{"compound": "Ba2NbO6Zr", "space_group": "P4/mmm", "system": "P4mm starting geometry", "method": "MACE-MPA-0 (machine-learned potential)", "ΔEf [eV per atom]": -3.1}
{"compound": "CdTe5Zn4", "space_group": "I-4m2", "system": "(001) biaxial strain, ε = +0.5%", "method": "MACE-MPA-0 (machine-learned potential)", "volume per atom [Å³/atom]": 31}
{"compound": "2H-Te2W", "system": "+1.5% axial strain in the [1-100] direction", "method": "GW (G0W0 from LDA)", "calculated band gap [eV]": 1.1, "experiment": "Te2W (1T', 6-layer polytype): band gap = 0.06 eV (quantum spin Hall monolayer on bilayer graphene/6H-SiC, scanning tunneling spectroscopy)"}
{"compound": "C6HfNbTa4", "space_group": "P3m1", "system": "ε = +2.4% along [11-20], all other strain components zero", "method": "PBEsol", "mean density of states in a window of roughly ±0.4 eV centred on EF [states/eV per atom]": 0.309, "E(ε) − E(0) [meV atom⁻¹]": 11.36, "uniaxial stress (tension positive) [GPa]": 13.38}
{"compound": "SnSiGe2", "space_group": "P3m1", "system": "+1.5% biaxial strain in the (0001) plane, other dimensions held", "method": "PBEsol", "average nearest-neighbor distance ⟨dNN⟩ [Å]": 2.496, "shortest Sn–neighbor distance in the first coordination shell [Å]": 2.595, "largest Sn–ligand distance in the first coordination shell [Å]": 2.666}
{"compound": "Al3As7Ga4", "space_group": "Cm", "method": "LDA", "volume per atom [Å³/atom]": 22}
{"compound": "HfMoN2", "space_group": "P-6m2", "method": "PBE", "elastic stiffness coefficient c13 [GPa]": 151.9, "elastic stiffness coefficient c33 [GPa]": 618.8, "elastic stiffness coefficient c44 [GPa]": 172.9, "ν_VRH": 0.240, "speed of sound (longitudinal, polycrystalline) [km/s]": 6.818, "aggregate shear-wave velocity VS [km/s]": 3.988}
{"compound": "Hf4SSe7", "space_group": "Cm", "system": "(100) biaxial strain, ε = +1.2%", "method": "PBE+D3(BJ)", "mh* (harmonic average over directions) [m_0]": 0.426, "E(ε) − E(0) [meV atom⁻¹]": 2.459, "direction-averaged in-plane stress σip (positive for tension) [GPa]": 1.642}
{"compound": "Cr3MnSe4", "space_group": "P2/m", "system": "+1.2% uniaxial strain along [100]", "method": "RPBE", "mean density of states in a window of roughly ±0.2 eV centred on EF [states/eV per atom]": 0.738, "spin polarization ratio near the Fermi energy [%]": -18.35, "max. atomic spin moment ms [Bohr magnetons]": 3.741}
{"compound": "Cs2CuSbF6", "space_group": "P4/mmm", "method": "SevenNet-0 (machine-learned potential)", "isotropic shear modulus μ (Hill approximation) [GPa]": 14.64, "Hill-averaged Young's modulus [GPa]": 37.87, "elastic stiffness coefficient c11 [GPa]": 85.81, "elastic stiffness coefficient c12 [GPa]": 28.65, "elastic stiffness coefficient c13 [GPa]": 17.95, "elastic stiffness coefficient c33 [GPa]": 26.09}
{"compound": "Sc2Fe2N3Cl3", "space_group": "P-6m2", "method": "PBE", "remark": "not the ground state", "mean density of states in a window of roughly ±0.2 eV centred on EF [states/eV per atom]": 0.677, "spin polarization ratio near the Fermi energy [%]": -62.83, "max. atomic spin moment ms [Bohr magnetons]": 3.244}
{"compound": "BaSrHf2O6", "space_group": "P4/mmm", "system": "+2% biaxial strain in the (100) plane, other dimensions held", "method": "GLLB-SC", "electron effective mass m* [m_0]": 0.58}
{"compound": "Y2Bi2AsCl", "space_group": "P3m1", "method": "optB88-vdW", "remark": "doubtful: it includes the strain energy of another functional's geometry", "ΔEf [eV per atom]": -0.8}
{"compound": "HfMo", "space_group": "P-6m2", "method": "PBEsol", "mean density of states in a window of roughly ±0.2 eV centred on EF [states/eV per atom]": 0.870}
{"compound": "BGaP2", "space_group": "P-4m2", "system": "Pmm2 chemical order, 67% hetero-pairs", "method": "PBE", "total energy with respect to the P-4m2-ordered phase [meV atom⁻¹]": 13.85}
{"compound": "O6SnSr2Zr", "space_group": "P4mm", "method": "SevenNet-0 (machine-learned potential)", "ΔEf [eV per atom]": -2.7}